Simulation summary

DFT-r2SCAN gives an extra Ar atom in amorphous Ta2N (in one cell, at the most stable site, with nearby atoms Ta 2.65, Ta 2.84, N 2.88, N 2.89, Ta 2.93, N 3.02, Ta 3.10, Ta 3.13, Ta 3.23 Å away) (remark: a most stable site has a host atom moved to another place, and a lower one may have been missed; a learned potential made the glass) an Ar vibrational frequency (frozen host, lowest of three modes) of 106 cm^-1, a rigid-host ν_vib(Ar) for the middle of the three modes of 137 cm^-1 and a highest of the three normal-mode frequencies of argon in a rigid host of 192 cm^-1.
DFT-r2SCAN gives a single Ar atom inserted into amorphous Ti35Si22N43 (in one cell, at the most stable site, with nearby atoms Ti 2.62, N 2.65, Si 2.72, N 2.75, N 2.77, Ti 2.99, Ti 3.00, N 3.01, Ti 3.10, Ti 3.26 Å away) (remark: a most stable site has a host atom moved to another place, and a lower one may have been missed; a learned potential made the glass) an Ar vibrational frequency (frozen host, lowest of three modes) of 110 cm^-1, a rigid-host ν_vib(Ar) for the middle of the three modes of 208 cm^-1 and a highest of the three normal-mode frequencies of argon in a rigid host of 256 cm^-1.